We ran PBE+D3(BJ) on WReS₂Te₂ (P-6m2, no. 187) (on the lattice of VReS2Te2) and found that its near-Fermi-level density of states (DOS, window half-width ≈ 0.2 eV) is 0.461 states/eV per atom.

We ran PBEsol on Y₂Sc₃In₂N₇ (R3m, no. 160) (-1% biaxial strain in the (0001) plane) and found that its hole conductivity effective mass (directional harmonic mean) is 0.419 mₑ, its total energy per atom referenced to zero strain is 3.478 meV/atom and its mean in-plane normal stress in the tension-positive convention is -4.350 GPa.

When B2 CdAu (Pm-3m) is calculated with PBEsol, the density is 14.06 g/cm^3, the mean NN distance is 2.874 Å, the lattice parameter a is 3.318 Å and the average of the 8 shortest interatomic distances from the Cd site is 2.874 Å. As measured, CdAu (Pm-3m) has a = 3.33 Å (β1, B2, phase above 60-80 °C). As measured, CdAu (trigonal, P31m) has a density of 14.02 g/cm³ (298 K, X-ray density, X-ray diffraction).

We ran PBEsol on Pb₂ZrTiO₆ (PZT 50/50) (P4/mmm, no. 123) (at 3 GPa) and found that its volume strain ε_V is -1.630 %.

We ran r2SCAN on LuYAl₂O₆ (R32, no. 155) (at 1.5 GPa) and found that its volume strain ε_V is -0.688 %.

When 1T-SnSe2 (P-3m1) is calculated with GW (G0W0@PBE), the computed band gap E_g is 1.2 eV. Experimentally, it has a band gap of 1.03 eV.

When Mg2CdHg3O6 (R3) (-1% biaxial strain in the (0001) plane) is calculated with HSE06+D3(BJ), the computed band gap E_g is 0.8 eV.

When half-Heusler MgCuSb is calculated with PW91, the near-Fermi-level density of states (DOS, window half-width ≈ 0.2 eV) is 0.148 states/eV per atom.